crystal	space group	case	functional	remark	result
Pt8NiPd	P4/m, #83	(001) biaxial strain, ε = +0.8%	DFT-PBEsol	-	softest optical mode frequency at q = 0 (negative if unstable) 81.05 cm-1
IrRu7	Fm-3m	-	HSE03	-	calculated band gap 0.00 eV
KAg4NBr2	R-3m, #166	-	DFT-r2SCAN	-	density ρ 5.730 g/cm^3; mean distance to the closest neighbouring atom 2.600 Å; unit cell dimension a 4.243 Å; lattice parameter c 35.92 Å; nearest-neighbor distance averaged over Ag atoms 2.354 Å
TiCr3N4	Pm-3m	-	DFT-PBEsol	not the ground state; doubtful: the cell and its end members may not have kept one structure	mixing energy relative to TiN and CrN in the Fm-3m structure -22.79 meV/atom